Computed values

Task: estimate the DD-PBE0 on HSE06 geometries result for the complex formed by antisite gallium on the arsenic sublattice and boron on the gallium site in gallium(III) arsenide (charge -1, spin 1/2, about Cs symmetry, nucleus: As with 4 Ga at 2.45 to 2.51 Å, 3.95 Å from the atom with the most spin, mean of 2 alike).
Answer: eQV_zz/h at the ⁷⁵As nucleus 22.8 MHz and Voronoi spin population of the atom 0.075 electrons